Calculated properties

crystal & space group & functional & result \\
\hline
BaLaRh2N2 & P-4m2 & r2SCAN meta-GGA & size of the N NMR quadrupolar coupling C$_{Q}$ 1.52 MHz; highest pure quadrupole resonance frequency of nitrogen 1.23 MHz \\
ScZrGa & I4mm & r2SCAN meta-GGA & imaginary dielectric function ε$_{2}$ (interband only) at 0.5 eV 58; imaginary dielectric function ε$_{2}$ (interband only) at 0.75 eV 46; imaginary dielectric function ε$_{2}$ (interband only) at 1 eV 33; imaginary dielectric function ε$_{2}$ (interband only) at 1.25 eV 23; imaginary dielectric function ε$_{2}$ (interband only) at 1.5 eV 22; imaginary dielectric function ε$_{2}$ (interband only) at 2 eV 19 \\
sodium nickel rhodium fluoride (Na$_2$NiRhF$_8$) & Cmmm & r²SCAN+U & total magnetic moment per atom 0.00 μB/atom \\
cubic InCuCoSc & F-43m & r2SCAN meta-GGA & volume dependence of the magnetic moment, ∂ln m/∂ln V 0.68; bulk modulus B 107 GPa \\